AlWO4 in C2/m, monoclinic, partner: Ni(111) by a learned potential, on a structure that it relaxed and DFT didn't → work of adhesion to Ni(111) from a machine-learning potential (structure relaxed with the potential, not with DFT) 1.08 J/m2, MLIP wetting ratio with Ni(111) (MLIP-relaxed structure, no DFT relaxation) 0.23, ML-potential excess energy per unit area of the interface with Ni(111) (relaxed with the same potential only, not with DFT) 2.47 J/m2